compound  symmetry  case  theory  remark  result  observed
LuPdGa2  Cmcm  axes a < c < b  r2SCAN  -  a 4.338 angstrom; unit-cell parameter b 9.954 angstrom; lattice constant c 6.529 angstrom  -
wurtzite AlN doped with 4.17% Er on the cation sites  -  zero stress, one Al₄₆Er₂N₄₈ special quasirandom structure (SQS)  r2SCAN  not checked against measurements  lattice constant a 3.135 angstrom; c 5.008 angstrom  -
NaCl-type GaN with 4.17% Ca and 2.08% Ta substitution on the cation sublattice  -  zero stress, one Ga₄₅Ca₂TaN₄₈ special quasirandom structure (SQS)  r²SCAN+rVV10  not checked against measurements  lattice constant a 4.247 angstrom  -
polar orthorhombic (Pca21) ZrO2 with Ce on 6.25% of the cation sites  -  (111) film at 0% biaxial strain, one quasi-random Zr30Ce2O64 cell  PBEsol  not checked against measurements  lattice constant a 5.270 angstrom; b-axis lattice parameter 5.081 angstrom; c 5.102 angstrom  -
wurtzite GaN with Er on 16.7% of the cation sites  -  stress-free, one quasi-random Ga40Er8N48 cell  HSE06  not checked against measurements  lattice constant a 3.288 angstrom; c 5.249 angstrom  -
wurtzite Al₀.₆₇Sc₀.₃₃N doped with Be on 12.5% of cation sites and charge-compensated by vacancies on 4.17% of the N sites  -  zero stress, one Al₂₆Sc₁₆Be₆N₄₆ special quasirandom structure (SQS)  r²SCAN+rVV10  not checked against measurements  lattice constant a 3.272 angstrom; c 4.854 angstrom  -
RhTe  P6₃/mmc, hexagonal  -  RPBE  -  a 4.0894 angstrom; lattice constant c 5.7401 angstrom  a = 3.99, c = 5.66 Å (NiAs type, X-ray diffraction)
θ-CuGa₂  -  -  RPBE  -  a 2.894 angstrom; lattice constant c 5.913 angstrom  a = 2.83, c = 5.839 Å (θ, tetragonal)
wurtzite GaN with Sc on 16.7% of the cation sites  -  (0001) film at 0% biaxial strain, one quasi-random Ga40Sc8N48 cell  r²SCAN+rVV10  not checked against measurements  lattice constant a 3.235 angstrom; c 5.196 angstrom  -
zinc blende GaN with Ca on 12.5% of the cation sites and Ti on 12.5% of the cation sites  -  stress-free, one quasi-random Ga36Ca6Ti6N48 cell  r2SCAN  not checked against measurements  lattice constant a 4.602 angstrom  -
wurtzite AlN doped with 33.3% Sc on the cation sites  -  (0001) film, εxx = εyy = -2%, single SQS cell (Al₃₂Sc₁₆N₄₈)  PBEsol  not checked against measurements  lattice constant a 3.203 angstrom; c 5.105 angstrom  -
wurtzite AlN doped with 50% In on the cation sites  -  zero stress, one Al₂₄In₂₄N₄₈ special quasirandom structure (SQS)  r²SCAN+rVV10  not checked against measurements  lattice constant a 3.315 angstrom; c 5.339 angstrom  -
rock salt AlN with Cr on 4.17% of the cation sites  -  stress-free, one quasi-random Al46Cr2N48 cell  r2SCAN  not checked against measurements  lattice constant a 4.045 angstrom  -
polar orthorhombic (Pca21) ZrO₂ with Sn on 3.12% of the cation sites  -  zero stress, one Zr₃₁SnO₆₄ special quasirandom structure (SQS)  r2SCAN  not checked against measurements  lattice constant a 5.290 angstrom; b-axis lattice parameter 5.070 angstrom; c 5.098 angstrom  -
polar orthorhombic Hf₀.₅Zr₀.₅O₂ (space group 29) with cation-site Gd at 12.5% and compensating O vacancies on 3.12% of the O sublattice  -  (001) film, εxx = εyy = 0%, single SQS cell (Hf₁₄Zr₁₄Gd₄O₆₂)  r2SCAN  not checked against measurements  lattice constant a 5.285 angstrom; b-axis lattice parameter 5.098 angstrom; c 5.152 angstrom  -
cation-codoped polar orthorhombic Hf₀.₅Zr₀.₅O₂ containing Lu (12.5% of cation sites) and Nb (12.5% of cation sites)  -  zero stress, one Hf₁₂Zr₁₂Lu₄Nb₄O₆₄ special quasirandom structure (SQS)  r²SCAN+rVV10  not checked against measurements  lattice constant a 5.255 angstrom; b-axis lattice parameter 5.041 angstrom; c 5.070 angstrom  -